When BaSr2AsN [P4/mmm] is calculated with r2SCAN+rVV10, the formation energy per atom is -1.04 eV/atom. When La3CoAg [C2/m] is calculated with r²SCAN, the formation energy per atom is -0.08 eV/atom. When LaCo5Ge3 [Cmcm] is calculated with r²SCAN, the formation energy per atom is -0.28 eV/atom. When NbRh6Ga5 [Immm] is calculated with r²SCAN, the formation energy per atom is -0.68 eV/atom. When Ca3Y3N5 [P-1] is calculated with r²SCAN, the formation energy per atom is -1.41 eV/atom. We ran r2SCAN+rVV10 on Cs4AuH3 [Pmmm] and found that its formation energy per atom is -0.25 eV/atom. When Ca2PdIn8 [P4/mmm] is calculated with r²SCAN, the formation energy per atom is -0.44 eV/atom. We ran r²SCAN on Hf6GaSn2 [P-62m] and found that its formation energy per atom is -0.44 eV/atom. When ZrTiAs2 [P-6m2] is calculated with r²SCAN, the formation energy per atom is -1.19 eV/atom. When BaSc2F8 [C2] is calculated with r²SCAN, the formation energy per atom is -4.24 eV/atom. We ran r2SCAN+rVV10 on InP5 [Pmc2_1] and found that its formation energy per atom is -0.01 eV/atom. When SrAu2(SO4)4 [C2/m] is calculated with r²SCAN, the formation energy per atom is -1.37 eV/atom. When FrAgH2 [Fd-3m] is calculated with r²SCAN, the formation energy per atom is -0.08 eV/atom. When BaIrAsF [P4/nmm] is calculated with r²SCAN, the formation energy per atom is -2.04 eV/atom. When RbLiThTe3 [Cmcm] is calculated with r2SCAN+rVV10, the formation energy per atom is -1.41 eV/atom. When KCd4V3O12 [Cc] is calculated with r²SCAN, the formation energy per atom is -2.11 eV/atom. When CaMg14ZnO16 [Pmmm] is calculated with r²SCAN, the formation energy per atom is -2.86 eV/atom. We ran r²SCAN on ScIr2Ga [P4/mmm] and found that its formation energy per atom is -0.86 eV/atom. We ran r²SCAN on Ti5Al2Sn [I4/mmm] and found that its formation energy per atom is -0.38 eV/atom. When C14H12N6S2 [P-1] is calculated with r2SCAN+rVV10, the formation energy per atom is 0.08 eV/atom. When Ta2V3W [R-3m] is calculated with r²SCAN, the formation energy per atom is -0.17 eV/atom. We ran r2SCAN+rVV10 on C6H13NO4 [P2/c] and found that its formation energy per atom is -0.47 eV/atom. When V2Ir9Pt [P4/mmm] is calculated with r²SCAN, the formation energy per atom is -0.34 eV/atom. When Ni2CuZn8 [C2/m] is calculated with r²SCAN, the formation energy per atom is -0.13 eV/atom.